Relaxed structures from a DFT study of a Si dangling bond (backed by three Si, a centre of the Pb family) near the interface of SiO2 on Si(001)

They can include metastable forms and reference structures, such as a clean host or a free molecule. Learned potentials proposed many of the starting structures, and made any amorphous part.

A reaction's end (H8O87Si166), relaxed in HSE06:
261
Lattice="12.1738 0 0 0 12.1738 0 -0.3008 0.1299 29.8115" pbc="T T T"
O 0.973 8.333 0.032
O 5.983 6.079 0.132
Si 9.373 11.263 0.129
O 3.824 1.379 0.247
Si 2.466 8.958 0.42
O 10.437 10.118 0.51
Si 2.273 0.925 0.566
Si 5.303 1.918 0.719
Si 4.493 5.559 0.652
Si 7.47 6.622 0.697
Si 11.731 7.686 0.654
Si 7.133 10.57 0.655
Si 11.914 3.913 0.768
Si 9.569 3.297 0.928
O 9.87 0.332 1.017
Si 2.333 10.984 1.705
Si 3.527 7.346 1.836
Si 6.125 0.079 1.947
Si 10.918 9.441 1.944
Si 1.125 2.436 1.973
Si 12.109 5.878 2.004
Si 7.215 8.594 1.954
Si 4.83 3.739 2.08
Si 8.422 4.976 2.063
Si 9.666 1.402 2.238
Si 0.528 10.417 3.185
Si 4.184 11.559 3.163
Si 2.93 3.144 3.329
Si 1.776 6.645 3.272
Si 5.333 8.012 3.253
Si 9.05 9.095 3.348
Si 6.649 4.286 3.425
Si 10.258 5.561 3.407
Si 7.813 0.689 3.454
Si 11.591 1.779 3.463
Si 3.554 1.222 4.571
Si 1.137 8.55 4.556
Si 4.761 9.804 4.643
Si 10.886 3.679 4.701
Si 2.374 4.92 4.732
Si 6 6.182 4.651
Si 8.451 10.961 4.684
Si -0.041 12.109 4.738
Si 7.211 2.484 4.801
Si 9.662 7.347 4.777
Si 1.789 0.61 6.025
Si 5.338 1.834 6.028
Si 4.211 5.531 6.046
Si 11.534 7.973 6.03
Si 2.939 9.156 5.983
Si 6.604 10.367 6.022
Si 9.074 3.074 6.084
Si 0.53 4.306 6.051
Si 7.808 6.737 6.066
Si 10.269 11.556 6.058
Si 9.676 1.231 7.402
Si 1.15 2.455 7.37
Si 4.783 3.676 7.384
Si 8.436 4.903 7.415
Si -0.065 6.134 7.394
Si 3.576 7.354 7.383
Si 7.213 8.558 7.416
Si 10.887 9.756 7.426
Si 2.365 10.966 7.385
Si 5.992 12.195 7.383
Si 7.829 0.639 8.733
Si 11.502 1.858 8.743
Si 2.963 3.078 8.739
Si 10.278 5.52 8.746
Si 1.761 6.724 8.747
Si 4.179 11.573 8.749
Si 6.607 4.27 8.755
Si 5.397 7.937 8.769
Si 9.051 9.141 8.775
Si 0.539 10.395 8.76
Si -0.067 0.056 10.114
Si 3.568 1.246 10.089
Si 7.238 2.458 10.11
Si 10.904 3.693 10.103
Si 2.379 4.897 10.108
Si 5.994 6.089 10.128
Si 9.645 7.298 10.133
Si 1.13 8.546 10.087
Si 4.792 9.764 10.113
Si 8.441 10.998 10.095
Si 5.397 1.846 11.441
Si 11.489 7.917 11.45
Si 2.955 9.133 11.434
Si 10.265 11.627 11.446
Si 1.753 0.662 11.476
Si 9.067 3.103 11.458
Si 0.575 4.273 11.467
Si 4.176 5.49 11.512
Si 7.822 6.671 11.501
Si 6.616 10.398 11.453
Si 10.837 9.761 12.746
Si 9.684 1.297 12.809
Si 4.811 3.637 12.844
Si -0.021 6.095 12.806
Si 3.537 7.341 12.841
Si 7.195 8.547 12.767
Si 2.341 10.959 12.753
Si 6.003 12.224 12.819
Si 1.196 2.484 12.887
Si 8.448 4.858 12.913
Si 7.835 0.751 14.149
Si 5.38 7.979 14.139
Si 8.996 9.197 14.094
Si 0.506 10.314 14.061
Si 4.146 11.554 14.117
Si 11.5 1.901 14.195
Si 10.361 5.506 14.173
Si 1.755 6.683 14.247
Si 3.058 3.011 14.286
Si 6.579 4.221 14.276
Si 9.726 7.404 15.409
Si 8.38 11.063 15.41
Si -0.097 12.141 15.382
Si 5.982 6.173 15.47
Si 1.064 8.541 15.533
Si 4.787 9.781 15.521
Si 3.594 1.094 15.617
Si 10.93 3.709 15.624
Si 2.525 4.885 15.618
Si 7.146 2.384 15.741
Si 7.95 6.599 16.628
Si 6.452 10.924 16.746
Si 10.291 11.428 16.694
Si 1.77 0.086 16.775
Si 2.846 9.351 16.788
Si 8.888 3.557 16.865
Si 0.692 4.297 16.925
Si 11.263 8.457 16.852
Si 5.542 1.027 16.985
Si 4.347 5.557 17.035
O 8.3 5.071 17.098
O 10.75 9.95 17.224
O 2.343 10.816 17.288
O 0.415 5.735 17.636
O 4.883 4.196 17.829
H 10.05 0.139 17.863
O 7.846 7.619 17.899
O 3.085 8.422 18.131
O 6.906 10.158 18.14
O 1.214 0.715 18.168
O 1.048 3.284 18.15
O 9.22 3.114 18.409
O 11.352 7.829 18.354
Si 4.161 7.32 18.649
H 5.278 4.324 18.695
Si 11.701 6.341 18.834
Si 7.043 8.686 18.797
Si 1.559 2.028 19.023
O 10.357 5.476 18.985
O 5.55 8.096 18.961
Si 4.611 1.293 19.192
O 3.166 2.063 19.232
Si 9.664 4.149 19.579
O 4.389 11.98 19.842
O 3.738 6.748 20.138
O 5.601 2.138 20.174
O 0.38 6.359 20.185
O 7.84 8.83 20.192
O 0.748 1.922 20.419
H 1.985 4.522 20.428
O 8.396 4.629 20.431
O 10.759 3.41 20.469
H 2.533 4.059 20.614
H 2.149 11.018 20.57
O 6.068 5.708 20.772
O 10.56 0.878 21.137
O 7.969 1.451 21.081
H 2.397 7.968 21.079
O 8.721 11.146 21.128
Si 3.471 11.387 21.067
Si 11.519 2.188 21.166
Si 4.723 6.376 21.391
Si 6.524 2.023 21.5
Si 7.267 4.915 21.521
Si 8.111 9.706 21.523
Si 9.09 0.441 21.657
Si 0.513 6.99 21.66
O 1.696 8.081 21.725
O 4.176 10.093 21.731
O 6.71 3.512 22.099
O 11.303 7.703 22.053
O 3.332 0.362 22.203
O 5.099 7.707 22.203
O 4.041 5.266 22.336
O 6.707 9.849 22.294
O 9.16 9.036 22.529
O 5.833 1.087 22.633
O 0.763 5.736 22.646
Si 5.24 9.266 22.604
O 11.764 2.658 22.694
O 7.76 5.82 22.766
Si 4.311 1.152 23.208
O 3.882 2.703 23.165
O 9.954 4.571 23.201
Si 10.364 8.251 23.229
O 9.021 0.536 23.273
Si 3.876 4.249 23.582
Si 10.996 3.512 23.833
Si 8.941 5.645 23.861
O 9.721 7.034 24.088
Si 1.067 5.329 24.167
O 11.252 9.153 24.242
O 5.008 9.418 24.204
O 2.45 4.532 24.263
O 11.29 0.244 24.483
Si 9.84 0.939 24.596
O 4.22 0.473 24.682
O 10.099 2.525 24.739
O -0.091 4.327 24.706
O 5.032 4.512 24.688
O 1.133 6.668 25.047
O 1.683 12.002 24.978
O 4.808 7.051 25.16
O 8.382 5.118 25.273
Si 5.436 8.505 25.474
O 7.058 8.498 25.645
Si 0.21 12.161 25.627
Si 3.074 12.284 25.767
O 9.055 0.458 25.901
Si 4.939 5.612 25.872
Si 11.169 9.377 25.852
O 9.582 9.419 26.131
O -0.255 10.75 26.309
Si 1.117 7.376 26.493
O 2.256 8.522 26.521
O 0.311 1.31 26.597
O 11.865 8.138 26.645
O 2.902 1.395 26.746
Si 8.069 9.272 26.654
O 3.302 11.008 26.725
Si 7.75 5.078 26.753
O 3.669 5.236 26.773
O 6.274 5.726 26.759
O 7.462 10.763 26.836
O 4.806 8.984 26.889
O 7.474 3.559 27.208
Si 8.286 12.105 27.198
Si 3.313 9.488 27.265
Si 1.556 1.926 27.48
O 1.748 3.547 27.638
O 1.387 6.205 27.599
O 7.288 1.048 27.778
Si 2.477 5.005 27.826
O 8.724 5.896 27.761
O 8.164 8.484 28.058
Si 7.296 2.526 28.427
O 9.329 11.733 28.374
Si 8.738 7.158 28.809
O 1.283 1.214 28.909
O 3.008 9.402 28.854
H -0.166 4.275 29.168
H 6.042 10.485 29.227
O 5.902 2.603 29.263
O 3.169 5.168 29.282
O 10.264 7.427 29.347
O 8.561 2.823 29.378
